Calculated properties

At the rev-vdW-DF2//r2SCAN+rVV10 level, the reaction O-H* + AlEt3 → O-AlEt2* + C2H6 (AlEt3 = triethylaluminium) at a full inhibitor layer of (dimethylamino)trimethylsilane (bound by SiMe3(NMe2) + H* → SiC3H9* + C2H7N; 2.8 per nm²) on amorphous SiO2 with 4.1 OH per nm² (1.45 nm² cell) (remark: not checked against measurements; one patch of a glass that a learned potential made; the slab has a lower form) shows a transition-state level, with the zero of energy at the separated reactants of 1.16 eV, an activation energy Ea referenced to the adsorbed state of 1.75 eV, a ΔETS, inhibited minus uninhibited surface, each at its best site of 2.05 eV, an E(adsorbed products) − E(separated reactants) of -1.89 eV and a ΔE, separated reactants → separated products of -1.76 eV.